Calculations on HoInGe2O7 (C2, No. 5) with HSE06 hybrid DFT yield an energy of formation of -2.2 eV/atom.

With r2SCAN meta-GGA, we obtain for Fe2Co4GaSi (01-15) (R-3m, No. 166) a work function of 4.6 eV.